r2SCAN on r2SCAN+rVV10 geometries run on pristine monoclinic HfO2(-111), surface Hf atom (bonded to 6 O, and to F of the adsorbate; 1.0 Å below the adsorbate-free surface's top heavy atom; one of 2 alike) beside the adsorbed product of the step MoF6 → MoF5* + F*, adsorbate coverage of 0.76 per nm² (remark: the product may have lower forms) finished: Bader charge of Hf (ground state) = 2.67 e, Bader charge of Hf (with the core hole, counting its charge) = 2.81 e, range of the initial-state Hf 4f7/2 shifts over the like atoms (highest less lowest) = 0.06 eV